Computed values

Calculations on Gd2SiMoO8 (I-4) (-1.5% biaxial strain parallel to (001)) with GGA-PBEsol yield a net magnetization of 1.2 μB per atom.